* interstitial Ag in amorphous Ti47N33O20, relaxed from the largest voids, mean over sites: PBEsol on r²SCAN geometries (remark: not checked against measurements; a learned potential made the glass) E_sol vs. bulk Ag 2.23 eV
* orthorhombic PtSi [Pnma], (100) surface, outer planes as cut: Si/Pt2/Si/Si at depths of 0.0/1.0/2.0/2.8 Å, axes: 5.7 × 3.6 × 6.0 Å: optB88-vdW//rev-vdW-DF2 (remark: not checked against measurements) γ_surf 1.50 J m⁻²
* gas-phase dissociative electron attachment e⁻ + Si(OtBu)3 → Si(OtBu)2 + OtBu⁻: r²SCAN-D4//ωB97X-D3(BJ) (remark: not checked against measurements) thermochemical threshold E_th(0 K) 1.38 eV
* (101)-oriented alpha-cristobalite SiO2 with a silanol number of 4.9 OH/nm2 (all single silanols), reaction O-SiH2I* + H → O-SiHI* + H2 (hydrogen abstraction by a radical; following O-H* + SiH2I2 → O-SiH2I* + HI; the grafted Si is bonded to one O of the surface), 1.63 nm² cell: HSE06-D3(BJ)//r²SCAN+rVV10 with a CCSD(T) cluster correction (remark: not checked against measurements; no saddle was found) overall E_a (max. rise from any state to a later state, incl. desorption) 0.10 eV
* gaseous ReO3, name: rhenium trioxide: ωB97M-V//ωB97X-D3(BJ) Re 5d contribution to the orbital occupied by the extra electron at the optimized anion geometry 60 %, Re 6s contribution to the orbital occupied by the extra electron at the optimized anion geometry 32 %, O 2p contribution to the orbital occupied by the extra electron at the optimized anion geometry 7 %, rms radius of the added electron's orbital at the anion equilibrium geometry 1.4 Å
* the coincidence interface of Cu(111) with β-Si3N4(0001), matched at 9:1 surface cells, rotated by 0°, Si3N4 strained by -0.3% and -0.3%: r2SCAN (remark: not checked against measurements; an idealized interface) cleavage work within the copper, leaving the interfacial copper layer attached 2.68 J m⁻²
* (OH + H)/Si0.5Ge0.5(100) (Si–OH and Ge–H on each dimer, alternate sides of the row), surface Si atom (bonded to O, Si and Ge, and to C of the adsorbate; 1.4 Å below the adsorbate-free surface's top heavy atom) beside reacted InMe3 (split into C2H6In (on Ge and O) and CH3 (on Si)), coverage 0.82 per nm²: PBEsol ΔSCF on r²SCAN+rVV10 geometries (remark: its lab check passed, but had no case like this; one random arrangement of the alloy; other products may be lower) binding energy E_b of the silicon 2p3/2 level with respect to the vacuum level of the surface without adsorbates (calibrated to one measured line) 104.61 eV, Si 2p3/2 chemical shift referenced to the substrate's own Si 2p3/2 line 0.84 eV
* one Mo adatom on Mo(110) with substitutional Mn at x = 0.25 in the first atomic layer: transition-state theory on r²SCAN+rVV10 with PBEsol's prefactor (remark: not checked against measurements; the added element's arrangement is assumed) single-path hopping rate in the most favourable direction at 25 °C 400000 s⁻¹, single-path hopping rate in the most favourable direction at 100 °C 9.2e+06 s⁻¹, single-path hopping rate in the most favourable direction at 250 °C 3.2e+08 s⁻¹, single-path hopping rate in the most favourable direction at 400 °C 2.3e+09 s⁻¹
* SiH2I2 adsorbed on the (111) facet of NiSi2 with Si as the terminating layer: r²SCAN+rVV10//rev-vdW-DF2 (remark: the same calculation in rev-vdW-DF2 missed its lab check) adsorption energy, with more negative values meaning stronger binding -0.54 eV, energy of formation from HI(g), SiH4(g) and H2(g) -1.95 eV
* H atom loss from the rearranged gas-phase MoH2F2⁺ ion to give MoHF2⁺: ωB97M-V//ωB97X-D3(BJ) (remark: not checked against measurements) reaction energy for dissociation at 0 K 2.73 eV
* the gas-phase dissociative ionization e⁻ + CoCl2(AsH3) → CoCl(AsH3) + Cl⁺ + 2 e⁻: B2GP-PLYP-D3(BJ)//ωB97X-D3(BJ) (remark: not checked against measurements) thermochemical threshold E_th(0 K) 16.04 eV
* amorphous TiO2 with 4.1 OH per 100 Å² of surface, reaction O-[C4H12NSi]* + MoCl5 → O-MoCl4* + [C4H12NSi]Cl* at a full inhibitor layer of bis(dimethylamino)dimethylsilane (bound by SiMe2(NMe2)2 + H* → SiC4H12N* + C2H7N; 2.0 per nm²), 1.46 nm² cell: r²SCAN+rVV10 (remark: one patch of a glass that a learned potential made) atoms-in-molecules (AIM) charge of the reacting O atom at the transition state -1.26 e, atoms-in-molecules (AIM) charge of the reacting Si atom at the transition state 2.99 e, atoms-in-molecules (AIM) charge of the reacting Mo atom at the transition state 2.18 e, atoms-in-molecules (AIM) charge of the reacting Cl atom at the transition state -0.65 e
* Pca2_1 Hf0.5Zr0.5O2 (110) slab in vacuum (8 cation layers), polar axis c, Hf and Zr in alternate planes, 1×2 cell, bare: one-shot HSE06 on r²SCAN+rVV10 orbitals and geometries (remark: not checked against measurements) γ_surf (mean of both faces) 1.59 J m⁻², E − E(bulk monoclinic P21/c) 523.9 meV per cation, bulk energy of the parent phase with respect to monoclinic P21/c bulk 66.7 meV per cation
* Si–Ge oxidation by HO2⁻(aq) in SiGe modeled as the SiH2(OH)-Ge(GeH3)3 cluster, 3 further explicit waters, etchant at 1 mol/L, multistep oxidation: LC-ωPBE-D3(BJ)/SMD//B3LYP-D4 (remark: this method missed its lab check; ωB97M-V's barriers for Ge and SiGe are far above those from measured etch rates) free energy of activation ΔG_act (25 °C, max. rise from reactants or any prior minimum) 46.7 kJ mol⁻¹, log10 of the pseudo-first-order Eyring rate constant per bond in s⁻¹ at 25 °C and 1 mol/L etchant 4.6
* amorphous In-Ga-Zn oxide (In:Ga:Zn = 3:1:2), H atom (neighbours Zn at 1.72 Å (which has 3 O), Ga at 1.73 Å (4 O); nearest O at 2.50 and 2.65 Å) at an O vacancy holding two H (charge 0; as two H on metals; the missing O was bonded to 1 In, 1 Ga and 2 Zn; nearest metals Zn at 1.9 Å, Ga at 1.9 Å, Zn at 2.2 Å, In at 2.8 Å and Ga at 3.4 Å): HSE06 on r²SCAN geometries (remark: such values missed their lab check, which had only other elements; a learned potential made the glass) ²H quadrupolar coupling constant (C_Q) 0.062 MHz, quadrupolar asymmetry parameter η_Q 0.45
* ScF3(100) at its fivefold site, ligand transfer F* + AlCl(CH3)2 → CH3* + AlFCl(CH3), which hands CH3 to a top Sc atom (originally bonded to 5 F), 1.62 nm² cell: HSE06-D3(BJ)//r²SCAN+rVV10 (remark: r2SCAN+rVV10 missed its lab check on barriers; a higher saddle may lie on the way; a lower path may exist; the barrier may be largely the molecule's release from another site) E_a from the adsorbed state 0.81 eV, E_TS − E_separated reactants -1.43 eV, transition-state energy relative to the adsorbed products 0.19 eV
* gaseous MoOCl4, name: tetrachlorooxomolybdenum: ωB97M-V//ωB97X-D3(BJ) proportion of Cl 3p character in the vertically ionised molecular orbital 100 %, r_rms of the orbital vacated on vertical ionisation 2.3 Å
* amorphous In-Zn oxide (In:Zn = 1:1), In atom (bonded to 5 O; 3.18 Å from the defect) at an O vacancy holding two H (charge +2; as one H on metal and a hydroxyl; the missing O was bonded to 2 In and 1 Zn; nearest metals Zn at 1.9 Å, In at 2.0 Å, In at 2.3 Å, In at 3.2 Å and In at 3.4 Å): r2SCAN (remark: such values missed their lab check, which had only other elements; a learned potential made the glass) C_Q(¹¹⁵In) 253 MHz, quadrupolar asymmetry parameter η_Q 0.79
* β-Si3N4 [P6_3/m], selenium at the nitrogen position (Se_N), on the N site with 3 Si neighbours at a mean 1.74 Å, net spin 0 μB at charge +1 and 1 μB at charge 0, in a metastable form at charge 0: HISS (remark: one charge is never the lowest (negative U); such values missed their lab check) vertical photoionization energy for electron emission from charge state 0 3.29 eV, vertical PL energy, valence band hole captured by the defect at q = 0 3.33 eV
* gaseous InCl3(NHMe2)⁺, doublet, in loosely held pieces, cation of: trichloro(dimethylamine)indium: ωB97X-D3(BJ) zero-point energy correction 2.590 eV
* cubic Dy2O3 [Ia-3], silicon at the oxygen position (Si_O): r2SCAN (remark: this charge state isn't settled; 4f moments left out) local magnetic moment on the Si atom in charge state +5, within its PAW sphere 0.00 Bohr magnetons, local magnetic moment on the Si atom in charge state +3, within its PAW sphere 0.02 Bohr magnetons
* an O vacancy near the interface of amorphous ZrO2 on amorphous Al2O3, 3.0 Å into the amorphous Al2O3 from interface 1, at a site bonded to 3 Al: HSE06 (remark: one site in one model; this method missed its lab check) isotropic part of the 27Al hyperfine tensor at the atom with the largest spin, charge state +1 905.3 MHz
* the gas-phase ion-pair formation e⁻ + InH2(NEtMe) → InH(NEtMe)⁺ + H⁻ + e⁻: ωB97M-V//ωB97X-D3(BJ) (remark: not checked against measurements) thermochemical threshold E_th(0 K) 8.52 eV
* dissociation of adsorbed CH2C(CH)CH2 into CH2C(C)CH2* and H* on Si-terminated t-MoSi2(112) (tetragonal): rev-vdW-DF2 (remark: not checked against measurements) reaction energy relative to isolated adsorbed species, without coadsorbate interactions -0.06 eV
* clean Ir(111), C atom (in C6H5CoO; bonded to O and Co, and to Ir of the surface) of the adsorbed product of the step CoCp(CO)2 → Co(C5H5)(CO)* + CO*, coverage 0.98 per nm²: RPBE ΔSCF on r²SCAN+rVV10 geometries (remark: its lab check passed, but had no case like this; the product may have lower forms) Fermi-referenced C 1s XPS binding energy calibrated to a single measured peak 285.55 eV
* SiHCl3* ⟶ SiCl3* + H* dissociation on the mixed Ru/Si-terminated (110) facet of RuSi (CsCl type): harmonic transition-state theory on optB88-vdW//rev-vdW-DF2 (remark: the same calculation in rev-vdW-DF2 missed its lab check on barriers; the path may rise further; it probably has a faster way to split; only an estimate, as no saddle converged) log10(k_f/s⁻¹) at 200 °C 12.2, log10(k_f/s⁻¹) at 300 °C 12.2, log10(k_f/s⁻¹) at 400 °C 12.2, log10 of the reverse rate constant in s⁻¹ at 300 °C, per site at unit coverages 1.6, log10 of the reactive sticking coefficient at 300 °C -0.6
* gas-phase reaction Hf(MeCp)2(CH3)2 + Si(OH)2(OSiH3)2 → Hf(OSi(OH)(OSiH3)2)(MeCp)(CH3)2 + MeCpH, second reactant: a molecular model of a geminal silanol; surface modeled: silica; MeCpH: 1-methylcyclopentadiene: PBE0-D3(BJ)//ωB97X-D3(BJ) (remark: not checked against measurements) molar reaction enthalpy Δ_rH at T = 298 K -19.4 kJ mol⁻¹
* the reaction CH3NH2* → CH2NH2* + H* on Al-terminated RuAl(100): harmonic transition-state theory on rev-vdW-DF2 (remark: this method missed its lab check on barriers; the program warned about an electronic state) log10(k_f/s⁻¹) at 200 °C -1.7, log10(k_f/s⁻¹) at 300 °C 0.7, log10(k_f/s⁻¹) at 400 °C 2.5
* aqueous [Ir(NH3)(H2O)5]³⁺, octahedral, singlet: B3LYP-D4/C-PCM with 12 explicit outer waters mean iridium–ammonia bond length 2.059 Å, average Ir–O_w bond distance 2.079 Å, no. of H-bonds donated to outer H₂O 12, no. of H-bonds accepted from outer H₂O 2
* W on Mo(110) in pseudomorphic registry: r²SCAN+rVV10 ε_∥ vs. own bcc (110) (+ tensile, − compressive) -0.6 %
* Si2H6 adsorbed on the clean β-Ga2O3(010) surface, coverage 0.73 per nm², reacted: split into Si2H5 (on O) and H (on Ga), 1 Si-H bond opened: ωB97M-V//r²SCAN+rVV10 (remark: not checked against measurements; the surface is metastable, as it has a lower form; other products may be lower) energy of reactive adsorption from the gas phase, negative for exothermic adsorption -2.77 eV
* AlN(10-10), with one NH2 on each top Al and one H on each top N, C atom (in C4H10Al; bonded to 3 H and C; one of 2 alike) of the adsorbed product of the step N-H* + AlEt3 → N-AlEt2* + C2H6, coverage 1.08 per nm²: HSE06 ΔSCF on r²SCAN+rVV10 geometries (remark: its lab check passed, but had no case like this; the product may have lower forms) binding energy E_b of the carbon 1s level with respect to the vacuum level of the surface without adsorbates (calibrated to one measured line) 288.96 eV